TlAlAu2Ti2 [P-4m2] by MS1 -> conduction-band effective mass 0.69 m_0
Pb2Cd4Se3Te3 [Cm] by HSE06 hybrid DFT -> conduction-band effective mass 0.42 m_0
Al2Li2SiS6 [Cc], at the lattice parameters of Li2Ga2SiS6 by r2SCAN meta-GGA -> conduction-band effective mass 0.42 m_0
chalcopyrite copper gallium disulfide, -2% uniaxial strain parallel to [110] by PBEsol+D3 -> conduction-band effective mass 0.13 m_0; vs experiment: unstrained CuGaS2 (I-42d): electron mass = 0.13 m_e (phase-shift-difference)